Simulation summary

- TaNF2 in Pnma: r2SCAN+rVV10 formation energy per atom -2.53 eV atom⁻¹
- FeSeF7 in R3c: r2SCAN+U+rVV10 formation energy per atom -2.13 eV atom⁻¹
- Ag3Sn6As in P2_1/m, spin-unpolarized: r2SCAN meta-GGA formation energy per atom 0.04 eV atom⁻¹
- NbSe in Pnma: r2SCAN+rVV10 formation energy per atom -0.87 eV atom⁻¹
- Ti2Ge in P-62m: r2SCAN meta-GGA formation energy per atom -0.67 eV atom⁻¹
- Zn4SiN4 in Pbca: r2SCAN meta-GGA formation energy per atom -0.42 eV atom⁻¹
- Cs3(TeO3)I in P3: r2SCAN meta-GGA formation energy per atom -1.61 eV atom⁻¹
- ordered Sn0.375Ge0.625 in I-42m: r2SCAN meta-GGA formation energy per atom 0.04 eV atom⁻¹
- Hf2VN4 in P-1: r2SCAN meta-GGA formation energy per atom -1.53 eV atom⁻¹
- Co2PdBi in P3: r2SCAN+rVV10 formation energy per atom -0.02 eV atom⁻¹
- ZnPtS2 in P2/m, spin-unpolarized: r2SCAN+rVV10 formation energy per atom -0.68 eV atom⁻¹
- TiTc3O12 in R3: r2SCAN meta-GGA formation energy per atom -1.70 eV atom⁻¹
- Ga3O2N in Pmma: r2SCAN meta-GGA formation energy per atom -1.32 eV atom⁻¹
- NiAuS2 in R-3m: r2SCAN meta-GGA formation energy per atom -0.34 eV atom⁻¹
- BaBiSnF7 in P21: r2SCAN meta-GGA formation energy per atom -3.04 eV atom⁻¹
- CoGaNbO6 in P2_12_12_1: r2SCAN+U formation energy per atom -1.93 eV atom⁻¹
- BiAl3O6 in Cmc2_1: r2SCAN+rVV10 formation energy per atom -2.85 eV atom⁻¹
- Hf2TiN4 in Pbam: r2SCAN meta-GGA formation energy per atom -1.76 eV atom⁻¹
- V5Mn4Al2Si in P-3m1: r2SCAN meta-GGA formation energy per atom -0.34 eV atom⁻¹
- Y2Pt3Si in Pmc21, no spin: r2SCAN meta-GGA formation energy per atom -1.28 eV atom⁻¹
- Fe3ScO6 in Ia-3: r2SCAN+U formation energy per atom -2.21 eV atom⁻¹
- NiAl2O4 in R-3m: r2SCAN+U+rVV10 formation energy per atom -2.59 eV atom⁻¹ [measured: NiAl2O4 (cubic, Fd-3m): formation enthalpy = -1939 kJ/mol (298 K)]
- Sb2SiSe5 in P-1: r2SCAN+rVV10 formation energy per atom -0.33 eV atom⁻¹
- LiCl in P63/mmc: r2SCAN meta-GGA formation energy per atom -2.05 eV atom⁻¹ [measured: LiCl (Fm-3m): formation enthalpy = -408.6 kJ/mol (298 K)]